Q: What does r2SCAN give for As1 Ga7 N3 Sb3 (space group P1)?
A: The energy of mixing from Ga7N3As4 and Ga7N3Sb4 in the R3 structure is 13.53 meV/atom.

Task: estimate the MS2 result for Ga7N3Sb2As2 (space group P1) (remark: doubtful: it includes the strain energy of another functional's geometry).
Answer: energy of mixing from Ga7N3As4 and Ga7N3Sb4 in the R3 structure 18.25 meV/atom